Calculations on MoSi₂ (001) (space group I4/mmm) (outer planes as cut: Mo/Si/Si/Mo at depths of 0.0/1.3/2.6/3.9 Å, axes: 3.2 × 3.2 × 7.9 Å) with optB88-vdW//rev-vdW-DF2 (remark: not checked against measurements) yield an E_surf (at mid-range chemical potentials) of 3.96 J m-2.
Calculations on one H atom captured in an O vacancy in a-InGaZnO_x (In:Ga:Zn = 1:2:1) (one H–Zn bond (1.66 Å) and one H–In bond (1.81 Å), first O neighbour of H at 2.44 Å, defect in the -1 charge state) with DFT (r2SCAN) (remark: a learned potential made the glass; this method's wavenumbers just missed their lab check) yield a highest hydrogen mode frequency, harmonic of 1763 1/cm and a net atomic charge of H from Bader analysis of -0.41 e.
Calculations on the reaction O-[C3H9Si]* + HfCl4 → O-HfCl3* + [C3H9Si]Cl at a full inhibitor layer of (dimethylamino)trimethylsilane (bound by SiMe3(NMe2) + H* → SiC3H9* + C2H7N; 0.7 per nm²) on methylated amorphous SiO2 (a model of SiOCH), with 2.8 Si-CH3 and 1.4 OH per nm² (1.45 nm² cell, gas at 10 Pa) with transition-state theory on r2SCAN+rVV10 (remark: not checked against measurements; one patch of a glass that a learned potential made; the slab may have a lower form; with estimated vibrations) yield a log10(r_net / s⁻¹) per site at 150 °C, competing reactions neglected of -10.8, a log10(r_net / s⁻¹) per site at 250 °C, competing reactions neglected of -8.7 and a log10(r_net / s⁻¹) per site at 350 °C, competing reactions neglected of -7.3.
Calculations on polar orthorhombic (Pca21) Hf0.5Zr0.5O2 (clamped to the polar phase's (111) plane at +3% biaxial strain, in its own lowest orientation, one quasi-random Hf16Zr16O64 cell) with r2SCAN+rVV10 yield a Bader charge of Hf (average) of 2.74 e, a Bader charge of Zr (average) of 2.69 e and a Bader charge of O (average) of -1.36 e.
With r2SCAN+rVV10, we obtain for wurtzite AlN with Ca on 8.33% of the cation sites and Si on 8.33% of the cation sites ((0001) film at +2% biaxial strain, one quasi-random Al40Ca4Si4N48 cell) a Bader charge of Al (average) of 2.49 e, a Bader charge of Ca (average) of 1.43 e, a Bader charge of Si (average) of 3.11 e and a Bader charge of N (average) of -2.46 e.
Calculations on an O atom (bonded to 1 In, 1 Ga and 1 Zn; 2.94 Å from the defect) at an O vacancy holding one H (charge +1; as H on metal; the missing O was bonded to 1 In, 2 Ga and 1 Zn; nearest metals Ga at 1.8 Å, Zn at 2.0 Å, Ga at 2.3 Å, In at 2.6 Å and In at 3.3 Å) in amorphous In-Ga-Zn oxide (In:Ga:Zn = 2:1:3) with DFT (r2SCAN) (remark: such values missed their lab check; a learned potential made the glass; the sign means little, as η is near 1) yield a nuclear quadrupole coupling constant C_Q of ¹⁷O of -4.43 MHz and an asymmetry parameter η of the electric field gradient tensor of 0.95.
Calculations on dissociative electron ionisation of an isolated AlH₃(OH₂) molecule into AlH₃⁺, neutral H₂O and 2 outgoing electrons with ωB97M-V//ωB97X-D3(BJ) (remark: not checked against measurements) yield a thermodynamic threshold energy at 0 K of 11.12 eV.
With r2SCAN+rVV10, we obtain for a t-Hf₀.₅Zr₀.₅O₂ (101) slab in vacuum (P42/nmc, 2 cation layers) (indexed using lattice parameters 3.6, 3.6 and 5.2 Å, alternating planes of hafnium and zirconium, uptake of 4 H₂O per 45 Å² cell on each face) (remark: the same calculation in HSE06 missed its lab check; sensitive to the arrangement of H; the k-mesh can miss a band edge) an IE from the bulk valence band edge (two-face mean) of 5.97 eV.
With detailed balance with unit sticking on rev-vdW-DF2, we obtain for CH₂CCH₂ adsorbed on the Mo/N-terminated (001) surface of β-Mo₂N (remark: this method missed its lab check on binding energies) a log10 of the desorption rate constant in s⁻¹ at 200 °C of -13.6, a log10 of the desorption rate constant in s⁻¹ at 300 °C of -8.1 and a log10 of the desorption rate constant in s⁻¹ at 400 °C of -4.2.
Calculations on an In atom (neighbours O at 2.05, 2.09, 2.13, 2.16 and 2.27 Å; nearest metal Ga at 2.88 Å; 3.35 Å from the defect) at an O vacancy holding two H (charge +1; as two H on metals; the missing O was bonded to 2 Ga and 2 Zn; nearest metals Ga at 1.8 Å, Zn at 2.1 Å, Ga at 2.7 Å, Zn at 3.0 Å and Zn at 3.6 Å) in amorphous InGaZnO₄ with a low mass density of 5.24 g cm⁻³ with LAK on r2SCAN geometries (remark: a learned potential made the glass; the structure isn't a minimum in HSE06; the isotropic part lacks core polarization; this form is never the stable one in HSE06) yield an isotropic ¹¹⁵In HFCC of -42.0 MHz, a principal value of A(¹¹⁵In) with the smallest magnitude of -40.4 MHz, an intermediate-magnitude principal value of the ¹¹⁵In hyperfine tensor of -41.2 MHz and a principal ¹¹⁵In hyperfine coupling constant of greatest magnitude of -44.4 MHz.
With DFT-PBEsol, we obtain for Ga_Ir at the 60° 1/2⟨110⟩ dislocation in Ir (space group Fm3̄m) (Burgers vector b = 1/2⟨110⟩, ξ = ⟨110⟩, glide on (111), linear defect density of 1 per 8.1 Å) a Ga nearest-neighbour distance at the dislocation core of 2.6 Å, a Loewdin partial charge of the gallium atom at the dislocation core of -0.75 e, a lowest-energy site to core center distance of 4.2 Å and an excess Voronoi cell volume at its preferred segregation site in the solute-free core of 8.2 %.
With r2SCAN ΔSCF on r2SCAN+rVV10 geometries, we obtain for a surface Ti atom (bonded to 7 Si, and to N and Ta of the adsorbate; 0.1 Å above the adsorbate-free surface's top heavy atom) beside reacted Ta(NtBu)(NEt2)3 (split into C12H29N3Ta (on Si and Ti) and C4H10N (on Si and Ti)) on clean (001) face of TiSi₂ in the C54 structure (adsorption density 0.64 nm⁻²) (remark: its lab check passed, but had no case like this; the thin slab distorts; the surface is metastable, as it has a lower form; other products may be lower) a titanium 2p3/2 core-electron binding energy shift (ΔCEBE) from the same level in the substrate of 0.56 eV, an initial-state contribution to the Ti 2p3/2 core-level shift relative to the substrate peak of 0.90 eV and a core-hole screening contribution to the Ti 2p3/2 BE shift relative to the substrate signal of -0.34 eV.
Calculations on e + SnH₃(NCO) → H + SnH₂(NCO)+ + 2e (dissociative ionization, gas phase) with CCSD(T)//ωB97X-D3(BJ) (remark: not checked against measurements) yield a thermodynamic threshold energy at 0 K of 10.96 eV.
With transition-state theory on ωB97M-V//PBE0-D3(BJ) with Lindemann falloff, we obtain for the gas-phase reaction vtms → Si(CH2)(CH3)(CHCH2) + CH4 (vtms: vinyltrimethylsilane, SiC5H12) (remark: this method missed its lab check on main-group rates) a log10 k (s⁻¹) at 300 °C in 100 Pa N₂ of -20.1.
With rev-vdW-DF2//r2SCAN+rVV10, we obtain for the etch step (*Si)3SiBr + Br(g) → (*Si)2SiBr2 + *Si• (Br• breaking the Si-Si back bond) on Si(111) capped by a monolayer of H, one on each topmost Si (cell area 1.15 nm²) (remark: not checked against measurements; its electronic state is in doubt; without the halogen atom's spin-orbit coupling) a ΔE_rxn (separated reactants → product) of -0.50 eV.
With HSE06 + one-dimensional multiphonon theory, we obtain for a B interstitial in baddeleyite-type HfO₂ (net magnetization 1 μB (q = +2), 0 μB (q = +1), metastable geometry for q = +1) (remark: one charge is never the lowest (negative U); other routes probably dominate; near or past the s-wave limit, so it only shows fast capture; such values missed their lab check badly, and real capture can be far faster) a σn(T = 300 K) for direct multiphonon capture of an electron at a defect of charge +2 of 8e-15 cm², a σn(T = 150 K) for direct multiphonon capture of an electron at a defect of charge +2 of 8e-15 cm², a σn(T = 450 K) for direct multiphonon capture of an electron at a defect of charge +2 of 9.3e-15 cm², a direct multiphonon electron capture coefficient at 300 K for the defect in charge state +2 of 7.5e-08 cm³/s and an activation energy of the electron capture cross-section near 300 K, charge state +2 of 0.01 eV.